Computed values

o-HfO2 (Pca21), nitrogen-on-oxygen substitution paired with a scandium-on-hafnium substitution, charge +1, spin 1/2, on the O site with 3 Hf at a mean 2.10 Å, about C1 symmetry, nucleus: O with 3 Hf at 2.04 to 2.13 Å, 2.56 Å from the atom with the most spin
functional: HSE06
remark: the electron may be partly the host's own
p-projected spin magnetization within the atom's PAW sphere: 0.025 electrons